Simulation summary

HSE06 on r2SCAN geometries run on reduced-density amorphous InGaZnO₄ (ρ = 5.53 g cm⁻³), O atom (bonded to 1 In and 2 Ga at 1.80 to 2.17 Å), quenched structure 3, no defects (remark: such values missed their lab check; a learned potential made the glass) finished: NQCC C_Q for ¹⁷O = 4.62 MHz